{"compound": "Al2GeSiO7", "space_group": "Cm", "system": "(010) surface, 11.8 Å film", "method": "PBE", "remark": "doubtful: it includes the strain energy of another functional's geometry", "surface formation energy [J m-2]": 1.5}
{"compound": "tetragonal InBi (indium monobismuthide)", "space_group": "P4/nmm", "system": "(001)-oriented surface, 14.7-Å-thick slab", "method": "PBE", "remark": "doubtful: it includes the strain energy of another functional's geometry", "surface formation energy [J m-2]": 0.2}
{"compound": "AuGa", "space_group": "Pnma", "system": "(001) surface, 6.5 Å film", "method": "PBE+D4", "remark": "doubtful: it includes the strain energy of another functional's geometry", "surface formation energy [J m-2]": 1.1}
{"compound": "D019 Mg0.75Cd0.25", "system": "(0001)-oriented surface, 5.1-Å-thick slab", "method": "PBEsol", "remark": "doubtful: it includes the strain energy of another functional's geometry", "surface formation energy [J m-2]": 0.7}
{"compound": "rhombohedral Fe4Co", "space_group": "R-3m", "system": "(0001)-oriented surface, 12.3-Å-thick slab", "method": "PBE", "surface formation energy [J m-2]": 2.8}
{"compound": "orthorhombic Ti3MoN2", "space_group": "Imm2", "system": "(010)-oriented surface, 6.2-Å-thick slab", "method": "PBEsol", "surface formation energy [J m-2]": 2.1}
{"compound": "orthorhombic CdZn4SSe4", "space_group": "Imm2", "system": "(100)-oriented surface, 8.2-Å-thick slab", "method": "PET-OMAD-S+D3(BJ) (machine-learned potential)", "surface formation energy [J m-2]": 0.7}
{"compound": "LuNi4P2", "space_group": "P42/mnm", "system": "(001) surface, 7.1 Å film", "method": "PBE", "remark": "doubtful: it includes the strain energy of another functional's geometry", "surface formation energy [J m-2]": 1.8}